Computed values

compound; space group; case; theory; remark; result
sodium aurate; Cmcm, #63; substitutional magnesium on the gold site (Mg_Au), 1 of 8 replaced; r²SCAN; -; substitution energy -3.83 eV
MgLu2Ge2; P4/mbm; (100) surface, 10.6 Å film; r²SCAN; -; density of states within about 0.2 eV of the Fermi level 0.341 states/eV per atom
HfRhCuAl; F-43m; -; MACE-MPA-0 (machine-learned potential); -; "shear modulus (Hill average) 32.59 GPa; Young's modulus (Hill average) 91.30 GPa; elastic constant C11 169.4 GPa; elastic constant C12 145.8 GPa; elastic constant C44 62.42 GPa; Poisson's ratio (Hill average) 0.401"
Al3AgNi(11-20) slab; R3m, #160; 5.7 Å thick; HSE06; -; calculated band gap 0.00 eV
graphite (C); P63/mmc; Be substituting for C (site 1 of 2), 1 in 48; rVV10; doubtful: the cell's symmetry or starting geometry may have kept it from a lower structure; substitution energy 4.92 eV
Cu2Ag2Ru3; P-1, #2; -; PBEsol; -; "lattice constant a 2.696 Å; lattice constant b 4.626 Å; lattice constant c 8.178 Å; density 11.04 g/cm³; mean distance to the nearest neighbour 2.604 Å; mean distance from Ru to its 12 nearest neighbours 2.656 Å"
BeGeSb2(110) slab; I-42d, #122; 4.1 Å thick; HISS; -; calculated band gap 1.16 eV
W2B3; Imm2, #44; neutral tungsten monovacancy (V_W) (8-fold site), 25-atom simulation cell, B-rich chemical potentials; r2SCAN+SOC; -; formation energy 2.74 eV
SnPd2Hf; -; thin (110)-oriented layer, approx. thickness 9 Å, Zr instead of the outermost Hf; LDA; -; density of states within about 0.2 eV of the Fermi level 0.666 states/eV per atom
Bi2Sc2Sb2Te9; Cm, #8; -; r2SCAN+D3(BJ); doubtful: differences from other cells or methods may come from unequal k-meshes, smearings or other settings; hole mass (harmonic mean over directions) 0.267 m_e
TaNb2MoAs8; Pm; -; LDA; doubtful: it includes the strain energy of another functional's geometry; energy of mixing from TaNbAs4 and NbMoAs4 in the P2/m structure 7.264 meV/atom
InTlSr2I6; R3, #146; neutral strontium monovacancy (V_Sr) (site 1 of 2), vs. pure elements, 30 atoms/cell; PBEsol; -; formation energy 4.36 eV
Sn4Fe(101) slab; P4/mcc, #124; 6.4 Å thick; PBEsol; -; work function 4.16 eV
V2Ru; Cmcm; (010) surface, 12.6 Å film; r²SCAN; -; "mean distance to the nearest neighbour 2.541 Å; distance between the film's outermost nuclei 10.57 Å; shortest distance between two atoms 2.470 Å"
Pd3ZrSc2; P4/mmm, #123; neutral zirconium monovacancy (V_Zr), calculated in a cell of 24 atoms; r²SCAN; -; density of states within about 0.4 eV of the Fermi level 0.719 states/eV per atom
AlRuNbMg; F-43m, #216; -; r²SCAN; -; lattice constant a 6.280 Å